## unsupported 8-cation-layer (101) slab cleaved from ferroelectric o-ZrO₂ (Pca21), polar direction [001], 1×2 periodicity, adsorbed F⁻ (positive face) and F substituting for lattice O (negative face), each at 1 per 74 Å² cell
one-shot HSE06 on r2SCAN+rVV10 orbitals and geometries results
remark: not checked against measurements; the bare film is only metastable
ionisation energy change ΔIE from the bare film (bulk band-edge reference, two-face average): 0.66 eV

## aqueous cleavage of the Si-O bond of Si(OH)2-O in the ring Si(OH)2O(SiH2O)4 (a cluster model of SiO2) by HO2⁻ (keeping its O-O bond), 1 M etchant, 3 more waters treated explicitly, associative channel
ωB97M-V/SMD//B3LYP-D4 results
remark: this method missed its lab check
effective activation Gibbs energy at 25 °C (maximum rise above the lowest preceding minimum, reactants included): 55.0 kJ mol⁻¹
per-bond log10 TST rate (rate in s⁻¹) for 1 M etchant at T = 25 °C: 3.2
log_10 of the per-bond second-order Eyring rate constant (M⁻¹ s⁻¹) at 25 °C in the dilute limit: 6.8

## Si3Ge (P-4m2) with N on 3.12% of the Ge sites (3.8×10²⁰ cm⁻³), ordered alloy, periodic array of neutral dopants, at the undoped r2SCAN lattice, site symmetry m, no spin-orbit coupling
TASK on r2SCAN geometries results
remark: not checked against measurements; another form is close in energy, and other methods may prefer it; the conduction band edge is ill-defined
change in energy on doping of the lowest minority-spin level arising from the splitting of the conduction band edge: -0.216 eV
spectral weight, lowest split CBM level (minority spin): 37 %
doping-induced shift of the second-lowest level of the split conduction band edge (minority spin): 0.120 eV
minority-spin spectral weight of the second-lowest level of the split conduction band edge: 58 %

## β-Si₃N₄, (Mg_Si + P_Si) complex, charge +1, spin 1, about C1 symmetry, nucleus: Si with 4 N at 1.72 to 1.74 Å, 3.54 Å from the atom with the most spin
r2SCAN on HSE06 geometries results
remark: the isotropic part lacks core polarization
²⁹Si isotropic hyperfine coupling constant: 13.3 MHz
²⁹Si dipolar hyperfine coupling T (A∥ = a_iso + 2T): 0.12 MHz

## a-InGaZnO (In:Ga:Zn = 1:4:1), In atom (neighbours O at 2.05, 2.07, 2.12, 2.33 and 2.44 Å; nearest metal Zn at 3.07 Å), no defects, quench #7
r2SCAN ΔSCF results
remark: not checked against measurements; a learned potential made the glass
EB(In 3d) − ⟨EB(In 3d, defect-free film)⟩: 0.64 eV

## hydroxylated α-Al₂O₃(0001) with 15.3 bridging OH/nm², reaction O-H* + O-SiH(NMe2)2* → (O)2SiH(NMe2)* + HNMe2 (later ligand exchange; following O-H* + SiH(NMe2)3 → O-SiH(NMe2)2* + HNMe2; the grafted Si is bonded to one O of the surface), periodic surface cell, 1.37 nm²
rev-vdW-DF2//r2SCAN+rVV10 results
remark: not checked against measurements
reaction energy including product desorption, at the best site found: 0.12 eV

## gaseous ZnEt2(AsH3), name: (arsine)diethylzinc
G0W0@ωB97X-D3(BJ)//ωB97X-D3(BJ) results
remark: not checked against measurements
ionisation energy of occupied level 8, counted from the highest, degenerate levels grouped: 14.2 eV
ionisation energy of occupied level 9, counted from the highest, degenerate levels grouped: 14.6 eV
ionisation energy of occupied level 10, counted from the highest, degenerate levels grouped: 14.6 eV
ionisation energy of occupied level 11, counted from the highest, degenerate levels grouped: 15.9 eV
ionisation energy of occupied level 12, counted from the highest, degenerate levels grouped: 16.0 eV
ionisation energy of occupied level 13, counted from the highest, degenerate levels grouped: 19.4 eV

## amorphous Ta₂O₅ with a surface OH concentration of 4.7 × 10¹⁴ cm⁻², etch step *Ta + *OH + HCl(g) → *Ta-Cl + H2O(g) (HCl turning OH into H2O), 1.27 nm^2 surface supercell
HSE06-D3(BJ)//r2SCAN+rVV10 results
remark: not checked against measurements; one patch of a glass that a learned potential made; the surface is metastable, as it has a lower form
energy of adsorption before the reaction step (negative if bound): -0.52 eV
reaction energy at infinite separation of both reactants and products: 0.66 eV
reaction energy ΔE = E(separated products) − E(separated reactants), best site found: -0.57 eV
reaction energy with products still adsorbed, relative to the separated reactants: -0.58 eV

## interstitial Ca in amorphous Zn₂SiO₄, total charge +2, sample mean over the set of cells
PBEsol on r2SCAN geometries results
remark: not checked against measurements; a learned potential made the glass; a lower path may be missing
barrier to diffuse 10 Å from its lowest-energy site: 2.36 eV

## a-InGaZnO (In:Ga:Zn = 2:1:3), Zn atom (neighbours O at 1.96, 1.97, 2.02 and 2.06 Å; nearest metal Zn at 2.67 Å), no defects, quench #3
r2SCAN ΔSCF results
remark: not checked against measurements; a learned potential made the glass
EB(Zn 2p) − ⟨EB(Zn 2p, defect-free film)⟩: 0.38 eV

## GaN (space group P6₃mc, hexagonal), substitutional Y on the Ga site at a pure-edge threading dislocation (b = a), Burgers vector 1/3⟨11-20⟩, line along [0001], glide plane (1-100), core structure: 8 ring, one defect per 10.4 Å of line
HSE06 on r2SCAN geometries results
remark: the same calculation in r2SCAN missed its lab check in Si; the clean core has a lower form, which was corrected for; the core shifts or is rebuilt, so it depends on the defects' spacing
dislocation binding energy of the defect with charge 0, positive if attractive: 3.05 eV

## zero-bias junction of w-ZnO(0001) with N-terminated HfN(111) on both sides, tFE = 8 cation layers, HfN (rock salt) strained to the FE, abrupt interfaces, single domain
LDA on r2SCAN+rVV10 geometries results
remark: the same calculation in r2SCAN+rVV10 missed its lab check; an electrode reconstructed; sensitive to the k-mesh; carriers spilled into the film in r2SCAN+rVV10, so barriers and fields reflect a pinned band edge, not the interface; includes any change in the interface's bonding
change in electron barrier height on polarisation reversal (pointing away from the electrode minus towards it): -0.84 eV

## lone W ad-atom on Ti(0001)
transition-state theory on r2SCAN+rVV10 with PBEsol's prefactor results
remark: this method missed its lab check on barriers; functionals disagree on its spin; only a scale, as the barrier is under 3 kT
per-path rate constant for hopping in the lowest-barrier direction at 100 °C: 8.7e+10 s⁻¹
per-path rate constant for hopping in the lowest-barrier direction at 250 °C: 2e+11 s⁻¹
per-path rate constant for hopping in the lowest-barrier direction at 400 °C: 3.1e+11 s⁻¹

## Si₄O₅N₂ with an amorphous structure, reaction Si-O + HCl → Si-Cl + H-O of one molecule with one Si-O bond, transition state for one representative 1.64 Å bond, attacked Si coordinated to 3 O and 1 N, leaving O coordinated to 2 Si at 117° to that bond
r2SCAN+rVV10 results
remark: a learned potential made the glass
QTAIM charge of the attacked Si center: 3.19 e
AIM charge on the departing oxygen atom: -1.57 e
q_Bader(Cl of the molecule): -0.65 e
Bader charge q(H) of the transferred atom: 0.61 e

## a-InGaZnO (In:Ga:Zn = 10:1:1), O atom (bonded to 4 In; 3.43 Å from the defect) at an O vacancy (charge +2; the missing O was bonded to 3 In; nearest metals In at 1.8 Å, In at 2.4 Å, In at 2.5 Å, In at 3.2 Å and In at 3.3 Å)
DFT-r2SCAN results
remark: not checked against measurements; a learned potential made the glass; without the cell's charged background, about 0.2 eV higher per unit of positive charge; with the core hole its sign may differ
initial-state contribution to the O 1s binding energy shift from the average over O atoms in the defect-free film: 0.53 eV
O 1s BE shift (initial state only, same atom, defective minus pristine): -0.12 eV

## HCHO* on Ir(111) with C5H5 preadsorbed at 1.9 nm⁻², cell cross-section 1.61 nm^2
RPBE//rev-vdW-DF2 results
remark: the same calculation in rev-vdW-DF2 missed its lab check on clean surfaces; the layer has a lower arrangement that the search missed
adsorption energy (negative values indicate binding): -0.12 eV

## Si, Te_Si defect, electrically neutral, 1x10^20 defects/cc
r2SCAN + T-matrix and Boltzmann transport results
remark: this method missed its lab check; rough, as its electronic state depends on the k-points; sensitive to a small gap between the defect's levels
lattice thermal conductivity at 300 K with a boundary scattering length of 20 nm: 12.7 W/(m·K)
lattice thermal conductivity at 300 K with a boundary scattering length of 100 nm: 21.9 W/(m·K)
lattice thermal conductivity at 300 K with a boundary scattering length of 1000 nm: 30.3 W/(m·K)

## a-InGaZnO₄ terminated by OH at an areal density of 6.9 nm⁻², band of the bend of OH bonded to two Zn (the higher in wavenumber of 2 such; one mode per cell) at the reacting site after the step O-H* + Si(OEt)4 → O-Si(OEt)3* + EtOH, supercell cross-section 1.2 nm²
rev-vdW-DF2 results
remark: not checked against measurements; one small patch, and a learned potential made the glass; the product may have lower forms
IR intensity per cell with the field normal to the surface: 0.4 km/mol

## Al(CH₃)₂F* dissociation into Al(CH₃)F* and CH₃* on the Al/Ru-terminated RuAl(110) surface
optB88-vdW//rev-vdW-DF2 results
remark: the same calculation in rev-vdW-DF2 missed its lab check
barrier height from the adsorbed reactant to the transition state: 0.02 eV
transition-state energy relative to the gas-phase reactant: -1.76 eV

## amorphous Ga-Zn oxide (Ga:Zn = 2:1), O atom (bonded to 3 Ga; to 2 Ga and 1 Zn without the defect; 2.77 Å from the defect) at interstitial H (charge +1; as a hydroxyl; nearest metals Ga at 2.4 Å, Ga at 2.5 Å, Zn at 2.5 Å, Ga at 2.6 Å and Ga at 3.4 Å)
DFT-r2SCAN results
remark: such values missed their lab check; a learned potential made the glass; includes a lasting rearrangement of the glass
¹⁷O C_Q: 5.82 MHz
ηQ: 0.09

## initially bare 4H-SiC(11-20), after adsorbing 3.7 O per nm², removal of one surface atom as SiO(g), 1.07 nm² cell
HSE06//r2SCAN+rVV10 results
remark: not checked against measurements; a lower structure may exist; a rebuilt layer, which a real surface needn't reach; an upper bound
removal energy at the easiest site found, with any ligands taken from the surface: 6.35 eV

## Ni₃Si (space group Pm3̄m, cubic), Cr impurity, Δμi ≤ 0 and vacancy E_f ≥ 0 as the only bounds on the rich limits, no limits from other compounds
RPBE on r2SCAN geometries results
remark: not checked against measurements
equilibrium activation energy for diffusion by the interstitial mechanism, relative to its most stable site (Ni-rich limit): 4.18 eV
equilibrium activation energy for diffusion by the interstitial mechanism, relative to its most stable site (Si-rich limit): 4.28 eV

## La/Al co-doped SrTiO₃ perovskite (1 La replacing Sr and 1 Al replacing Ti per 4 f.u.), configuration: lowest energy found, film orientation: (001), biaxial strain: +2%, space group: P1, axes: pseudocubic with a ≤ b
r2SCAN+rVV10 results
remark: this method missed its lab check; functionals disagree on how polar it is; for one orientation of the dopants; the cell is polar, so this may be a frozen ferroelectric's response; r2SCAN+rVV10 missed a lab check of how strain shifts anatase's soft mode; omits the quantum motion that keeps real SrTiO3 non-polar
soft-mode fraction of the ionic dielectric tensor component ε_ion,cc: 0.20

## Li-Ti co-doped wurtzite GaN with 8.33% Li and 16.7% Ti on the cation sites, zero stress, one Ga₃₆Ti₈Li₄N₄₈ special quasirandom structure (SQS), single-domain
DFT-r2SCAN results
remark: not checked against measurements
elastic stiffness constant C11: 299 GPa
elastic stiffness constant C12: 124 GPa
elastic stiffness constant C13: 100 GPa
elastic stiffness constant C33: 299 GPa
elastic stiffness constant C44: 81 GPa

## monoclinic HfO₂, space group P21/c, with Y on 12.5% and Mo on 6.25% of cation sites, fully relaxed, single Hf₂₆Y₄Mo₂O₆₄ SQS
r2SCAN+rVV10 results
orientationally averaged static dielectric constant, clamped cell: 19.0
smallest eigenvalue of the static εr tensor at zero strain change: 15.1
intermediate principal static κ at fixed strain: 20.0
largest principal static dielectric constant at fixed strain: 21.8

## Ta₂C (space group P3̄m1, trigonal), Be impurity, Δμi ≤ 0 and vacancy E_f ≥ 0 as the only bounds on the rich limits, no limits from other compounds
DFT-r2SCAN results
remark: not checked against measurements
equilibrium activation energy for diffusion by the interstitial mechanism, relative to its most stable site (Ta-rich limit): 4.00 eV
equilibrium activation energy for diffusion by the interstitial mechanism, relative to its most stable site (C-rich limit): 3.30 eV

## non-crystalline In-Zn oxide of metal composition In:Zn = 5:1, Zn atom (neighbours O at 1.95, 1.96, 2.02 and 2.05 Å; nearest metal Zn at 3.10 Å), no defects, quench #7
DFT-r2SCAN results
remark: not checked against measurements; a learned potential made the glass
initial-state contribution to the Zn 1s binding energy shift from the average over Zn atoms in the defect-free film: 0.03 eV

## bare tetragonal SrTiO3(001), SrO-ended, ordered monolayer of the phosphonic acid C4H11O3P (R-PO(OH)2 → RPO3H* + H*, R = butyl, H* on a surface anion), 3.3 molecules per square nanometre, with 1 in the computational cell
BEEF-vdW on rev-vdW-DF2 geometries results
remark: this kind of calculation missed its lab check; such changes were mostly too negative; protons moved, so the layer isn't quite the equation's product
vacuum level shift ΔE_vac on coating, excluding band bending: 2.87 eV

## non-crystalline Ga-Zn oxide of metal composition Ga:Zn = 1:1, O atom (bonded to 2 Ga and 1 Zn; 2.85 Å from the defect) at an O vacancy holding one H (charge +1; as H on metal; the missing O was bonded to 1 Ga and 3 Zn; nearest metals Ga at 1.9 Å, Zn at 2.1 Å, Zn at 2.7 Å, Ga at 2.8 Å and Zn at 3.1 Å)
DFT-r2SCAN results
remark: such values missed their lab check; a learned potential made the glass
¹⁷O C_Q: 5.52 MHz
ηQ: 0.55

## HfO₂ (space group Pca2₁, orthorhombic), (C_O + v_O) complex, charge +1, spin 1/2, on the O site with 4 Hf at a mean 2.18 Å and the O site with 4 Hf at a mean 2.18 Å, about C1 symmetry, nucleus: Hf with 6 O at 2.06 to 2.25 Å and 1 C at 2.32 Å, 2.32 Å from the atom with the most spin
r2SCAN on HSE06 geometries results
remark: this charge is never the stable one; the electron may be partly the host's own; the isotropic part lacks core polarization
isotropic hyperfine coupling constant of ¹⁷⁷Hf: 60.0 MHz
¹⁷⁷Hf dipolar HFC A_dip (A∥ = A_iso + 2A_dip): 6.21 MHz

## a-InGaZnO (In:Ga:Zn = 3:2:1), O atom (neighbours In at 2.07 Å (which has 5 O), In at 2.16 Å (5 O), In at 2.17 Å (5 O), In at 2.30 Å (5 O)), pristine, quenched model 6, 1 eV broadening, energies calibrated against the measured ZnO peak
r2SCAN with a full core hole results
remark: such values missed their lab check; a learned potential made the glass
O K-edge onset energy (σ = 0.25 Mb): 531.77 eV
E_centroid (O K-edge XAS, 528–548 eV): 538.37 eV
energy position of peak 1 of 2 in the O K-edge X-ray absorption near-edge structure: 533.1 eV
O K-edge NEXAFS peak energy (2nd peak out of 2): 538.2 eV

## reaction AlH3(N(CH3)3)* → AlH3* + N(CH3)3* on Al/Rh-terminated RhAl(110) precovered with 15.8 Rh per nm², cell cross-section 1.01 nm^2
r2SCAN+rVV10//rev-vdW-DF2 results
remark: the same calculation in rev-vdW-DF2 missed its lab check on clean surfaces' barriers; only an estimate, as no saddle converged
transition-state energy relative to the gas-phase reactant: -2.39 eV